First-principles data

compound; space group; system; functional; remark; result; observed
Cu2ZnAl; P4/mmm, no. 123; -; r2SCAN; -; calculated Eg 0.0 eV; -
Mg3As2; P42/nmc, no. 137; -; r²SCAN+rVV10; -; magnetization M 0.0 Bohr magnetons per atom; -
CuBe2BSe4(103); I-42m, no. 121; -; r2SCAN; -; γ_surf 0.6 J m-2; -
Zn5As2S10; C2, no. 5; -; r2SCAN; -; calculated smallest direct band-gap energy Eg,dir 1.94 eV; -
SnBi2Sb2; R-3m, no. 166; -; r²SCAN+rVV10; -; "density 8.45 g/cm³; formation energy with respect to competing phases 52 meV/atom; cohesive energy Ec 2.79 eV per atom; density of states at the Fermi energy 0.55 per eV per atom"; -
Mg17HgSi9; P31m, no. 157; -; r2SCAN; -; "shear modulus G 49 GPa; Young's modulus E 115 GPa"; -
Ti4V2O11; P-1; temperature: 300; r²SCAN+U; without scattering by spins; "lattice thermal conductivity along the most conductive direction at 300 K (BTE, r2SCAN+U) 5.06 W/m·K; κl,avg (300 K, isotopically pure, BTE, r²SCAN+U) 4.34 W/m·K; r2SCAN+U phonon thermal conductivity in the a direction at 300 K from Boltzmann transport theory 4.54 W/m·K; κ_lat,b (300 K, BTE, r²SCAN+U) 4.16 W/m·K; κL along c at 300 K (r2SCAN+U, phonon BTE) 3.93 W/m·K"; -
WTe3O12; R-3; -; r2SCAN; -; V/N 12 Å³/atom; -
LiBa3Nb2O5(BO3)2F; Amm2, no. 38; -; r2SCAN; -; static relative permittivity 68; -
chalcopyrite BeSnP2(112); -; -; r2SCAN; may be polar; γ_surf 1.0 J m-2; -
CaMgTe2; P-3m1, no. 164; -; r²SCAN+rVV10; -; bulk modulus 46 GPa; -
BaIrSi3; I4mm; -; r2SCAN; -; V/N 19 Å³/atom; -
Ca2Hf3O8; R-3m; -; r2SCAN; -; "density 6.71 g/cm³; formation energy with respect to competing phases 78 meV/atom; cohesive energy Ec 7.15 eV per atom"; -
GaAl(BO3)2; R-3, no. 148; -; MPB, on r²SCAN with the gap of HSE06; -; shortest wavelength with anomalous dispersion in a waveguide 499 nm; -
Ba3TiO5; Amm2, no. 38; -; r2SCAN; -; static relative permittivity 63; -
Mo2Si3; I4/mmm, no. 139; -; PBEsol; -; calculated Eg 0.0 eV; -
Sc2GeO5(310); C2/c, no. 15; -; r2SCAN; -; γ_surf 1.1 J m-2; -
KC6; P6/mmm; -; r2SCAN; -; ΔEf 0.0 eV per atom; -
HgZnSi2As4(001); I-42m, no. 121; -; r2SCAN; -; γ_surf 0.5 J m-2; -
Mg4FeRh5(110); P4/mmm, no. 123; -; r2SCAN; -; γ_surf 1.8 J m-2; -
NbS4; P4/mcc, no. 124; -; r2SCAN; -; "density 3.89 g/cm³; formation energy with respect to competing phases 117 meV/atom; cohesive energy Ec 4.30 eV per atom; density of states at the Fermi energy 0.20 per eV per atom"; NbS4 (amorphous): density = 3.38 g/cm³ (mechanochemically prepared powder, gas pycnometry)
Ca2ReC2; Pnma, no. 62; -; PBEsol; -; ΔEf 0.0 eV per atom; -
FeRuP8; P-1, no. 2; -; r2SCAN; -; ΔEf -0.4 eV per atom; -
SnAs; P63/mmc; -; r²SCAN+rVV10; -; V/N 29 Å³/atom; -